crystal & method & d(C_ads–Ir_surf), shortest [Å] & maximum C–C bond distance in the adsorbate [Å] & C–H bond distance in the adsorbate [Å] \\
\hline
CH$_2$CHC on Ir(111) & rev-vdW-DF2 & 1.99 & 1.50 & 1.10 \\